Calculations on the (1 1 0) facet of Heusler Co$_2$MnSi (thickness t = 5.9 Å) with DFT (PBE) (remark: doubtful: it includes the strain energy of another functional's geometry) yield a surface energy γ of 2.15 J m-2.
With PET-MAD-S 1.6 (machine-learned potential), we obtain for Y2AlSnGe2 (space group C2/m) a lowest q = 0 optical phonon frequency ν$_{opt}$ (minus sign if imaginary) of 58.77 cm⁻¹.
Calculations on the (10-10) facet of trigonal Pb$_2$CdS$_2$Se (space group P-3m1) (thickness t = 10.7 Å) with PW91 (remark: doubtful: it includes the strain energy of another functional's geometry) yield a surface energy γ of 0.35 J m-2.
With DFT (PBE), we obtain for beta-Si3N4 (space group P63/m) a calculated E$_g$ of 4.21 eV. Experimentally, Si3N4 (amorphous) has a band gap of 5.0 eV (approximate value).